compound	space group	system	functional	remark	result
magnesium zinc oxide MgZnO₂	Pmc2₁, no. 26	rhenium at the zinc position, alloy with ordered site occupancies	HSE06 hybrid DFT	-	no-phonon line energy for hole trapping by the defect in charge state +2 2.14 eV; Franck-Condon shift d_FC for capture of a hole by a center of charge +2 1.05 eV; mean phonon energy E_ph for capture of a hole by the +2 charge state 74 meV; lower limit on the Huang–Rhys factor for hole capture by a center of charge +2 14.1; classical barrier for nonradiative hole capture in charge state +2 0.29 eV; PL peak position for radiative hole capture by the +2 charge state 1.09 eV
wurtzite ZnO	P6₃mc, no. 186	pair made of a missing oxygen atom and silver at the zinc position, M_tot = 1 μ_B at q = 0, M_tot = 0 μ_B at q = -1	HSE06 hybrid DFT	one charge is never the lowest (negative U); such energies were too low in their lab check	classical (Franck-Condon) emission energy for radiative electron capture at charge 0 0.10 eV; E_opt (vertical), electron photoionization to the conduction band from charge -1 1.67 eV; E_em for hole capture at q = -1 (vertical, if radiative) 0.88 eV; Franck-Condon photoionization energy for hole release from charge 0 2.45 eV
hydroxylated β-Ga2O3(010), with 5.8 terminal OH and 5.8 bridging OH per nm²	-	reaction OH* + NH3 → NH2* + H2O (surface group's replacement), 1.37 nm² cell	r2SCAN+rVV10	not checked against measurements; the barrier may be largely the molecule's release from another site	activation barrier relative to the adsorbed state 1.12 eV; transition state energy with respect to the isolated reactants -0.08 eV; reverse activation barrier measured from the adsorbed final state 0.22 eV; overall activation energy, largest rise from any state to a later one, with desorption included 1.51 eV
TiN(111) with a complete NH monolayer at the would-be N positions	-	N atom (in NH3, which has no bond to the surface; bonded to 3 H; accepting an H bond from N, donating an H bond to N) of reacted NH2 (turned into NH3 (with H from the slab, with no bond to the surface)), adsorption density 1.08 nm⁻²	PBEsol ΔSCF on r2SCAN+rVV10 geometries	not checked against measurements; an idealized termination; other products may be lower; a charge-transfer final state, so the main line may lie higher	XPS chemical shift of N 1s vs. N bonded to 3 H in NH₃(g) (adsorbate-free surface work function added) -3.28 eV